Simulation summary

compound	system	functional	remark	¹⁷O quadrupolar coupling constant C_Q [MHz]
amorphous InGaZnO4 of low density (5.24 g/cm³)	O atom (bonded to 2 In and 1 Ga at 1.83 to 2.19 Å), defect-free, quenched sample 1	r2SCAN with semicore states	such values missed their lab check; a learned potential made the glass	5.04